Compound  Symmetry  Functional  Result  experiment
rock-salt scandium monosulfide  #225  r2SCAN+rVV10  D(EF) 0.503 per eV per atom  -
ruthenium tetroxide (RuO₄)  #15  r2SCAN+U  formation energy from the elements -0.44 eV per atom  formation enthalpy -240 kJ/mol (monoclinic, 298 K)
KNb13O33  Pmmm  r2SCAN meta-GGA  magnetic moment 0.00 μB/atom  -
zirconium cobalt silicide Zr₃Co₄Si₄  #139  DFT-LDA  volume per atom 13.6 Å³/atom  -
Hg₂In₈S₁₃Se₃Sn  #160  r2SCAN meta-GGA  ρ 5.34 g/cc; energy above the convex hull of competing phases 15 meV per atom; cohesive energy per atom 3.22 eV per atom  -
actinium tin carbide Ac₃SnC  #221  r2SCAN+rVV10  ρ 8.43 g/cc; energy above the convex hull of competing phases 82 meV per atom; cohesive energy per atom 4.95 eV per atom; D(EF) 0.50 per eV per atom  -
AsO₆SbZn  #102  r2SCAN+rVV10  magnetic moment 0.00 μB/atom  -
gadolinium ruthenium oxide Gd₂RuO₆  #147  r2SCAN meta-GGA  maximum local magnetic moment 6.89 μB; net magnetization 0.00 T; abs((N_↑ − N_↓)/(N_↑ + N_↓)) at EF 1 %; magnetic energy difference ΔE = E_other − EFM (lowest-energy other order) -5 meV per magnetic atom  -
lithium oxide (Li₂O)  #225  G0W0 from r2SCAN  calculated difference between the direct and fundamental G0W0 band gaps without excitonic effects 0.52 eV  -
AsLaS  #11  r2SCAN+rVV10  compression modulus 75 GPa  -
BaHLuO₂  #74  a fit to the RPA's screening (on r2SCAN's bands)  range-separation parameter 1.36 Å⁻¹  -
barium silver phosphide Ba₂AgP  #225  r2SCAN+rVV10  shear modulus 24 GPa; tensile modulus 59 GPa  -